compound; case; functional; remark; Sm solution energy with bixbyite Sm2O3 as source and monoclinic HfO2 as sink [eV per Sm]; doping-induced change in the work function difference between faces (initially higher vacuum-level face minus initially lower) [eV]
vacuum-separated Hf0.5Zr0.5O2 (100) slab containing 6 cation planes and constructed from the non-centrosymmetric orthorhombic structure (space group Pca2_1); P along c, Hf/Zr alternating planes, 1×2, bare, 2×Sm_Hf and 1×V_O per 51 Å² cell, dopants in cation layer 2 from the undoped film's lower-vacuum-level face; r2SCAN on r2SCAN+rVV10 geometries; not checked against measurements; 0.671; 0.53